optB88-vdW gives the point defect Hf_V in VW2B2 (vanadium tungsten boride) (space group P4/mbm) (1 out of 6) a density of states within about 0.4 eV of the Fermi level of 0.457 states/eV per atom. DFT-HSE06 gives the neutral point defect V_Ga (site 3 of 3) in Sr2ZnGa4Al3 intermetallic (space group P-4m2) (supercell size: 30 atoms) a density of states within about 0.4 eV of the Fermi level of 0.233 states/eV per atom. DFT-PBEsol predicts that the neutral point defect Pd_Pt in MgZrPtPd intermetallic (space group F-43m) (supercell size: 32 atoms) has a density of states within about 0.4 eV of the Fermi level of 0.608 states/eV per atom. r²SCAN+rVV10 gives Bi2Te3-type diindium tritelluride (space group R-3m) a density of states within about 0.4 eV of the Fermi level of 0.294 states/eV per atom.